Computed values

Calculations on a neutral Ni-on-Si antisite (next to 5 Ni, 2 Ru and 6 Si) in RuNi3Si4 (R3) (32-atom cell) with vdW-DF2 yield an electronic density of states near the Fermi level (within about 0.4 eV) of 0.323 states/eV per atom. With DFT (r2SCAN), we obtain for a substitutional palladium impurity at the platinum site (9-fold site) in intermetallic HfPtAl (No. 190) (1 in 12) an electronic density of states near the Fermi level (within about 0.4 eV) of 0.361 states/eV per atom. With hybrid DFT (HSE06), we obtain for a neutral vacant indium site (12-fold site) in intermetallic Ca$_3$Zn$_8$In$_3$ (No. 12) (28-atom cell) an electronic density of states near the Fermi level (within about 0.4 eV) of 0.370 states/eV per atom. With hybrid DFT (HSE06), we obtain for a substitutional gold impurity at the zinc site in intermetallic Ir$_3$Zn$_2$ (No. 166) (1 in 14) an electronic density of states near the Fermi level (within about 0.4 eV) of 0.439 states/eV per atom.